Simulation summary

Task: estimate the transition-state theory on ωB97M-V//r2SCAN+rVV10 result for the reaction [C2H3O2]* + HfCp2Cl2 → Cl* + [C2H3O2]Hf(C5H5)2Cl (HfCp2Cl2 = dichlorobis(cyclopentadienyl)hafnium) at a full inhibitor layer of acetic acid (bound by AcOH + OH* → C2H3O2* + H2O; 3.4 per nm²) on amorphous SiO2 with 4.1 OH per nm² (1.45 nm² cell, gas at 10 Pa) (remark: not checked against measurements; a spectator ligand has slipped on or left its metal; from a constrained structure, not a true saddle; one patch of a glass that a learned potential made; the slab has a lower form; with estimated vibrations).
Answer: Arrhenius Ea of the reaction from the adsorbed state at 250 °C 2.28 eV, decadic logarithm of the rate coefficient in s⁻¹ for reaction out of the adsorbed state at 250 °C -11.4, log10(k_rev/s⁻¹) at 250 °C 2.5 and log10 of the probability of reaction per gas-surface collision at 250 °C -20.0